Within HSE, Cu2LaZn2 (I4/mmm) (+1% isotropic strain within the (110) plane) is found to have a DOS within ~0.2 eV of EF of 0.509 states/eV per atom, a strain-induced change in total energy of -0.086 meV/atom and an average in-plane stress (tensile positive) of 0.305 GPa.